Simulation summary

Crystal  Case  Functional  Remark  Decrease in IR intensity per cell (single-line equivalent, matched by peak height) [km/mol]
Si(100)-(2×1), with one NH2 and one H on each dimer, and every NH2 on the same side of the row  loss peak (mostly the symmetric N-H stretch of NH2 bonded to Si) in the infrared difference spectrum (after less before, reacting groups only, field normal to the surface, 20 cm-1 line width) of the step N-H* + SiMe3(NMe2) → N-SiMe3* + HNMe2, 1.2 nm² cell  r²SCAN+rVV10  not checked against measurements; this method's intensities are noisy on Si and Ge, and weak ones by twofold or more; the product may have lower forms  8.9
β-Si<sub>3</sub>N<sub>4</sub>(0001) with surface densities of 6.0 nm⁻² for NH<sub>2</sub> and 6.0 nm⁻² for NH  loss peak (mostly the antisymmetric N-H stretch of weakly hydrogen-bonded NH2 bonded to Si) in the infrared difference spectrum (after less before, reacting groups only, field normal to the surface, 20 cm-1 line width) of the step N-H* + SiH3(NiPr2) → N-SiH3* + HNiPr2, computational cell 1.5 nm² in area  r²SCAN+rVV10  not checked against measurements; the product may have lower forms  4.8
SiO<sub>2</sub>(101) (α-cristobalite, 4.9 single silanols/nm²)  loss peak (mostly the O-H stretch of weakly hydrogen-bonded OH bonded to Si; the lower in wavenumber of 2 such) in the infrared difference spectrum (after less before, reacting groups only, field normal to the surface, 20 cm-1 line width) of the step Hf-O-H* + ZrCl4 → Hf-O-ZrCl3* + HCl (earlier: HfCl4 binds at O-H and loses Cl as HCl, then H2O replaces the grafted group's Cl with OH, releasing HCl (three times)), computational cell 1.6 nm² in area  r²SCAN+rVV10  not checked against measurements; the product may have lower forms  3.1
hydroxyl-terminated monoclinic HfO<sub>2</sub>(-111) with 2.3 terminal and 2.3 bridged OH per nm²  loss peak (mostly the O-H stretch of OH bonded to Hf) in the infrared difference spectrum (after less before, reacting groups only, field normal to the surface, 20 cm-1 line width) of the step O-H* + MoO2Cl2 → O-MoO2Cl* + HCl, computational cell 1.3 nm² in area  r²SCAN+rVV10  not checked against measurements; the product may have lower forms  13
amorphous Al<sub>2</sub>O<sub>3</sub> surface with 7.2 OH groups per nm²  loss peak (mostly the O-H stretch of OH bonded to Al) in the infrared difference spectrum (after less before, reacting groups only, field normal to the surface, 20 cm-1 line width) of the step O-H* + SiMe3(NMe2) → O-SiMe3* + HNMe2, computational cell 1.1 nm² in area  r²SCAN+rVV10  not checked against measurements; one small patch, and a learned potential made the glass; the product may have lower forms  6.0